Computed values

compound  symmetry  functional  result
BaGeAs2O6  Pa-3  DFT (r2SCAN)  density 5.33 g/cm³; energy above competing phases 152 meV/atom; cohesive energy 4.62 eV/atom
Al2Au6Mn  C2/m, #12  DFT (r2SCAN)  density 14.37 g/cm³; energy above competing phases 5 meV/atom; cohesive energy 3.75 eV/atom; states at Fermi level 0.27 per eV per atom
Ca4CdS5  R-3m, #166  DFT (r2SCAN)  density 3.19 g/cm³; cohesive energy 4.52 eV/atom
Y2Al25N27  I-4m2  DFT (r2SCAN)  density 3.47 g/cm³; energy above competing phases 92 meV/atom; cohesive energy 5.77 eV/atom
Co6Mn5Si  Immm, #71  DFT (r2SCAN)  density 8.06 g/cm³; energy above competing phases 49 meV/atom; cohesive energy 4.34 eV/atom; states at Fermi level 0.49 per eV per atom
SSe2Zr  P2_1/m, #11  optB86b-vdW  density 5.19 g/cm³; energy above competing phases -14 meV/atom
ClFGd2HO3Y  P-3m1, #164  r2SCAN+rVV10  density 6.01 g/cm³; energy above competing phases 62 meV/atom; cohesive energy 6.22 eV/atom
CsSc7In6Te14  R-3  r2SCAN+rVV10  density 5.58 g/cm³; cohesive energy 3.95 eV/atom; states at Fermi level 0.044 per eV per atom